{"compound": "Na2In3BrCl4", "space_group": "C2/m", "method": "DFT (r2SCAN)", "mean electronic relative permittivity": 4.275, "long-wavelength refractive index (mean over directions)": 2.068}
{"compound": "rock-salt SnAs", "space_group": "Fm-3m", "system": "at 2 GPa", "method": "DFT-LDA", "volume [Å³ per atom]": 22.2}
{"compound": "Li4HgN2", "space_group": "R-3m", "method": "DFT (r2SCAN)", "mean electron effective mass [electron masses]": 0.48}
{"compound": "Ru2Al", "space_group": "P-3m1", "method": "DFT-LDA", "remark": "not the ground state", "computed band gap [eV]": 0.00}